Calculated properties

With DFT (PBEsol), we obtain for LaO (lanthanum oxide) (Fm3̄m) (fixed CeO cell) an average distance from each atom to its closest neighbor of 2.457 Å and an average of the 6 shortest interatomic distances from the La site of 2.457 Å.
With DFT-LDA, we obtain for the Fe-Co compound Fe₃Co₄ (R3̄m) (uniaxial ε_[112̄0] = +2.4%, ε_⊥ = 0) an average distance from each atom to its closest neighbor of 2.374 Å, a shortest Fe nearest-neighbour distance of 2.365 Å and a d_max from Fe to its first coordination shell of 2.440 Å.
Calculations on a two-dimensional crystal of InGaSe₂ (indium gallium selenide) (under an in-plane biaxial strain of +1%) with DFT (PBEsol) yield an average distance from each atom to its closest neighbor of 2.521 Å, a thickness between the outermost atoms of 5.247 Å, a shortest Ga nearest-neighbour distance of 2.475 Å and a d_max from Ga to its first coordination shell of 2.500 Å.
With DFT (PBE), we obtain for HfZr3O8 (Pmm2) (+1.6% biaxial strain in the (100) plane, other dimensions held) an average distance from each atom to its closest neighbor of 2.074 Å, a shortest Hf nearest-neighbour distance of 2.066 Å and a d_max from Hf to its first coordination shell of 2.080 Å.
With DFT (PBEsol), we obtain for the Rh-Ni-Al compound RhNiAl₂ (P4/mmm) ((001) in-plane biaxial strain of -3.6%, no out-of-plane cell relaxation) an average distance from each atom to its closest neighbor of 2.450 Å, a shortest Al nearest-neighbour distance of 2.430 Å and a d_max from Al to its first coordination shell of 3.045 Å.
Calculations on CdMg₂ZnO₄ (cadmium magnesium zinc oxide) (Amm2) ((001) in-plane biaxial strain of +2.4%, no out-of-plane cell relaxation) with DFT (PBEsol) yield an average distance from each atom to its closest neighbor of 2.016 Å, a shortest Zn nearest-neighbour distance of 2.022 Å and a d_max from Zn to its first coordination shell of 2.064 Å.
With DFT (PBE), we obtain for TiZr₂TaSi₄ (titanium zirconium tantalum silicide) (Pmm2) (uniaxial ε_[010] = +2.4%, ε_⊥ = 0) an average distance from each atom to its closest neighbor of 2.668 Å, a shortest Si nearest-neighbour distance of 2.618 Å and a d_max from Si to its first coordination shell of 3.122 Å.
Calculations on Cd₃HgS₄ (cadmium mercury sulfide) (P4̄3m) (fixed Cd₃HgSe₄ cell) with DFT (PBEsol) yield an average distance from each atom to its closest neighbor of 2.633 Å and an average of the 4 shortest interatomic distances from the S site of 2.638 Å.